Within HSE06, an In vacancy near the interface of amorphous HfO2 on amorphous In2O3 (3.0 Å into the amorphous In2O3 from interface 1) (remark: one site in one model; a metastable level; the glass itself may hold the carrier; includes a wider rearrangement of the stack; a broken-symmetry spin state; this method missed its lab check) is found to have a (+2/+1) charge transition level above the VBM of amorphous In2O3 of 0.83 eV.